compound & symmetry & case & theory & remark & result \\
\hline
RuH$_{2}$Cl$_{2}$ + SiH$_{4}$ → RuH$_{3}$Cl + SiH$_{3}$Cl (gas-phase ligand exchange) & - & - & PBE0-D3(BJ) on a saddle from the learned potential OrbMol-v2 & not checked against measurements; DFT didn't confirm this saddle & transition-state electronic energy relative to the separated reactants (singlet path, step 1 of 2) 32.6 kJ/mol; transition-state electronic energy relative to the separated reactants (triplet path) 92.1 kJ/mol \\
bare wurtzite ZnO(10-10) & - & etch step (*F)(*O)3ZnF → the surface without it + ZnF2(g) (ZnF2 leaving; once the site has reacted with 2 HF), 1.34 nm² cell & RPBE//r2SCAN+rVV10 & not checked against measurements; it's only for a move to another site & reaction energy (to the adsorbed products, before desorption) 1.29 eV \\
iridium(111) carrying a quarter monolayer of oxygen in fcc hollows, (2×2) & - & band of the bend of CH bonded to two C and Pt (mixed with the rock of CH3 bonded to Pt; the 6th highest in wavenumber of 6 such; 3 modes per cell) at the reacting site after the step Pt(MeCp)Me3 → C9H15Pt* + H* (Pt(MeCp)Me3 dissociates at a C-H bond of the ring's methyl), 1.0 nm² cell & rev-vdW-DF2 & not checked against measurements; the product may have lower forms & infrared intensity (per cell, field normal to the surface) 6.7 km/mol \\
SiHBr$_{2}$* dissociation to SiHBr* + Br* over the hexagonal MoSi$_{2}$(10-11) surface with Si termination & - & - & r2SCAN+rVV10//rev-vdW-DF2 & the same calculation in rev-vdW-DF2 missed its lab check; the surface itself rearranges; a bond is so stretched that an adsorbate may be little more than its pieces; the path may not begin at the reactant's pose & activation barrier from the adsorbed reactant 0.26 eV \\
interstitial B near the interface of amorphous Al2O3 on amorphous InGa3Zn2O8 & - & 1.4 Å into the amorphous InGa3Zn2O8 from interface 2, bonded to 4 O at charge +3, bonded to 1 Ga + 2 O at charge +1 & HISS & one site in one model; one charge is only metastable; includes a wider rearrangement of the stack; not converged with the cell's size; an unsure charge correction; its depth differs with its charge; the same calculation in HSE06 missed its lab check & transition level above valence band of amorphous InGa3Zn2O8 (+3/+2) 6.17 eV \\
amorphous Ga-Zn oxide (Ga:Zn = 5:1) & - & O atom (bonded to 2 Ga and 1 Zn at 1.82 to 1.89 Å), defect-free, quenched sample 5 & LAK on r2SCAN geometries & such values missed their lab check; a learned potential made the glass & quadrupole coupling C_Q of ¹⁷O 4.73 MHz \\
ScAl7N8 & Cm & Sr on Sc's site, an ordered alloy & r²SCAN & the spin is unsure & unpaired electrons (charge +1) 2; unpaired electrons (charge 0) 1; unpaired electrons (charge -1) 0.0 \\
magnesium monoxide & - & aluminum-for-magnesium substitution complexed with a magnesium-site vacancy, in its lowest form at each charge & HSE06 & not checked against measurements & transition level above valence band (0/-1) 0.73 eV; pressure coefficient of the transition level's height above the valence band (0/-1) 3 meV/GPa; pressure coefficient of the transition level's depth below the conduction band (0/-1) 61 meV/GPa \\
amorphous indium-zinc oxide (2:1 In:Zn) & - & O atom (bonded to 1 In and 3 Zn at 1.97 to 2.22 Å), defect-free, quenched sample 4 & LAK on r2SCAN geometries & such values missed their lab check; a learned potential made the glass; the sign means little, as η is near 1 & quadrupole coupling C_Q of ¹⁷O -1.80 MHz \\
β-Ga2O3 & C2/m & N on O's site next to interstitial Ga, charge +1, spin 1/2, on the O site with 3 Ga at a mean 1.87 Å, about Cs symmetry, nucleus: O with 3 Ga at 1.84 to 1.98 Å, 3.08 Å from the atom with the most spin, mean of 2 alike & HSE06 & this charge is never the stable one & isotropic ¹⁷O hyperfine coupling a -77.5 MHz; axial ¹⁷O hyperfine coupling b (A∥ = a + 2b) -11.8 MHz; quadrupole coupling eQVzz/h of ¹⁷O 5.91 MHz; field-gradient asymmetry η 0.23; net spin on the atom (in its Voronoi cell) 0.077 electrons; net s spin on the atom (in its PAW sphere) 0.009 electrons \\
amorphous indium-gallium oxide (1:2 In:Ga) & - & Ga atom (bonded to 4 O; 3.29 Å from the defect) at an O vacancy (charge 0; the missing O was bonded to 1 In and 2 Ga; nearest metals Ga at 1.5 Å, In at 1.5 Å, Ga at 2.5 Å, Ga at 3.3 Å and In at 3.4 Å) & LAK on r2SCAN geometries & such values missed their lab check; a learned potential made the glass & quadrupole coupling C_Q of ⁷¹Ga 12.4 MHz \\
copper & Fm-3m & Mn-Cl pair (Mn on Cu's site and Cl on Cu's site), 108-site supercell, 4.99 Å apart, on lattice sites 5.05 Å apart, sharing 1 host neighbour & r²SCAN & - & change in the relaxation volume on pairing -0.1 Å³; largest displacement of a host atom 0.10 Å; Bader charge of Mn 0.73 e; shortest Mn-Cu distance 2.49 Å; displacement of Mn off the lattice site 0.02 Å; Bader charge of Cl -0.61 e \\
the aqueous cleavage of the Si-Si bond of SiH2(NH2)-SiH3 (a cluster model of silicon-rich nitride) by HF & - & 3 further explicit waters, etchant at 1 mol/L, an alternative to the lowest path found, associative path & ωB97M-V/C-PCM//B3LYP-D4 & this method missed its lab check; rough, as a constrained structure stands in for a saddle & Gibbs energy barrier at 25 °C (largest rise from the reactants or any minimum reached first) 111.2 kJ/mol \\
a-In–Ga–Zn–O with cation ratio In:Ga:Zn = 1:3:2 & - & O atom (bonded to 1 In, 1 Ga and 1 Zn; 3.60 Å from the defect) at an O vacancy holding two H (charge 0; as two H on metals; the missing O was bonded to 1 Ga and 3 Zn; nearest metals Zn at 1.7 Å, Zn at 2.0 Å, Ga at 2.3 Å, Zn at 2.9 Å and Ga at 3.2 Å) & LAK on r2SCAN geometries & such values missed their lab check; a learned potential made the glass & quadrupole coupling C_Q of ¹⁷O 5.32 MHz \\
monoclinic hafnium(IV) oxide & - & titanium-for-hafnium substitution complexed with interstitial lithium, net spin 1 μB at charge +2 and 0 μB at charge +1 & HSE06 & the same atoms are lower as another defect; such values missed their lab check & effective phonon energy (charge +2, along the +2/+1 configuration coordinate) 29 meV; relaxation energy (charge +1, from the geometry of charge +2) 1.25 eV; Huang Rhys factor (charge +1, from the geometry of charge +2) 35; effective phonon energy (charge +1, along the +2/+1 configuration coordinate) 31 meV; emission width at 0 K (electron capture at charge +2) 0.54 eV \\
intermediate in the gas-phase ligand-exchange reaction GaH(CH$_{3}$)$_{2}$ + AlH$_{3}$ → GaH$_{2}$(CH$_{3}$) + AlH$_{2}$(CH$_{3}$) & - & singlet, with both the old and the new bonds & r2SCAN-D4//ωB97X-D3(BJ) & not checked against measurements & enthalpy at 298 K relative to the separated reactants -115.3 kJ/mol \\
Mo(NH$_{3}$)(PF$_{3}$)$_{4}$* dissociation to Mo(NH$_{3}$)(PF$_{3}$)$_{3}$* + PF$_{3}$* on β-Mo$_{2}$N(001) (Mo/N termination) & - & - & r2SCAN+rVV10//rev-vdW-DF2 & this method puts whole depositions too far uphill & reaction energy (each species adsorbed separately) -1.27 eV \\
aluminium nitride & - & magnesium-for-aluminum substitution complexed with an aluminum-site vacancy, net spin 2 μB at charge 0 and 3 μB at charge -1 & HSE06 & the spin is unsure; may be a broken-symmetry spin state; such barriers missed their lab check, and real ones can be far lower & classical capture barrier from the configuration-coordinate curves (hole capture at charge -1) 0.61 eV; Marcus capture barrier (hole capture at charge -1) 0.61 eV \\
otherwise H-covered diamond(110) & - & reaction BH2* → BH* + H* (decomposition of an adsorbed fragment; the group's H moves to a surface C atom that is bonded to its site) at two bonded surface atoms (C-BH2 and bare C), 1.07 nm² cell & r2SCAN+rVV10 & other bonds change too; the surface rearranged as it relaxed & H-C distance at the transition state (a bond that the reaction forms) 1.51 Å; B-H distance at the transition state (a bond that the reaction breaks) 1.32 Å; lower bound on the transition state's imaginary frequency 1166 cm-1 \\
elemental ruthenium & P6$_{3}$/mmc & B-O pair (interstitial B and interstitial O), 96-site supercell & RPBE on rescaled r2SCAN geometries & not checked against measurements; may not be converged with the cell's size; only an order of magnitude, with no vibrational entropy & log10 of the equilibrium pairing constant (the pairs' concentration over the product of the lone atoms', all per host atom, in dilute solution at 100 °C) 1.7; log10 of the equilibrium pairing constant (the pairs' concentration over the product of the lone atoms', all per host atom, in dilute solution at 400 °C) 1.4 \\
aqueous [Zn(C2H6O7P2)(H2O)4] & - & octahedral, singlet, ligand bound by 2 phosphoryl O, protonated at alcohol O and phosphoryl O ×2; ligand, in any protonation state: 1-hydroxyethane-1,1-diphosphonate & ωB97M-V/SMD//B3LYP-D4 with 12 explicit outer waters & - & total intrinsic atomic orbital charge on the outer waters 0.14 e \\
reaction Co(tmeda)* → Co(CH3N(CH2)CH2CH2N(CH3)CH3)* + H* on Co/Si-terminated CoSi2(110) & - & tmeda: tetramethylethylenediamine & r2SCAN+rVV10//rev-vdW-DF2 & the same calculation in rev-vdW-DF2 missed its lab check & activation barrier from the adsorbed reactant 1.22 eV \\
Zn$_{2}$SnO$_{4}$ (P$_{4122}$) doped with Al on 3.12% of the Zn sites (7.7×10²⁰ cm⁻³) & - & periodic array of neutral dopants, site beside 6 O, at the undoped r2SCAN lattice, no spin-orbit coupling & r²SCAN & the same calculation in HSE06 missed its lab check & Fermi level above the valence band edge 2.936 eV; rise of the absorption edge 0.926 eV; optical effective mass of the electrons 0.402 m_e; unscreened plasma energy 1.63 eV \\
H_i defect in amorphous In-Zn oxide, cation ratio In:Zn = 1:5 & - & 150-atom sample no. 5 & HISS + transition-state theory with r2SCAN prefactors & a learned potential made the glass; the activation energy is too high, to judge by measurements & log10 of the diffusivity's Arrhenius prefactor in cm²/s (charge +1, 100 to 400 °C) -1.1 \\